First-principles data

zinc-blende gallium arsenide (F-43m), Cl_As defect, charge +1, spin 1/2, about C3v symmetry, nucleus: As with 4 Ga at 2.44 to 2.46 Å, 2.46 Å from the atom with the most spin, mean of 3 alike by r²SCAN on HSE06 geometries (remark: this charge is never the stable one) -> arsenic-75 quadrupolar coupling constant CQ -11.5 MHz, ∫(ρ↑ − ρ↓) dV over the atom's Voronoi cell 0.056 electrons
wurtzite aluminum nitride (P6_3mc), As_N defect, charge +3, spin 1/2, about C1 symmetry, nucleus: As with 1 N at 1.97 Å and 4 Al at 2.28 to 2.53 Å, part of the defect and with the most spin by PBEsol on HSE06 geometries -> arsenic-75 quadrupolar coupling constant CQ -343 MHz, ∫(ρ↑ − ρ↓) dV over the atom's Voronoi cell 0.440 electrons
monoclinic hafnium oxide (P2_1/c), As_Hf defect, charge 0, spin 1/2, about C1 symmetry, nucleus: As with 3 O at 1.79 to 1.81 Å, part of the defect and with the most spin by DD-PBE0 on HSE06 geometries (remark: this charge is never the stable one) -> arsenic-75 quadrupolar coupling constant CQ -82.7 MHz, ∫(ρ↑ − ρ↓) dV over the atom's Voronoi cell 0.337 electrons